* Sm2ScV3O12 (I41/amd), window: 700 1000: DFT (r2SCAN) wavenumber of the most intense infrared band in the 700–1000 cm⁻¹ region 762 1/cm, integrated intensity of the strongest infrared band in the 700–1000 cm⁻¹ region 4780 km/mol per formula unit, ΣI_IR/V (700–1000 cm⁻¹) 55.50 km/mol per Å³, fraction of the full-spectrum IR intensity in the strongest line between 700 and 1000 cm⁻¹ 26 %, highest zone-centre vibrational wavenumber excluding the longitudinal-optical (LO) shift 981 1/cm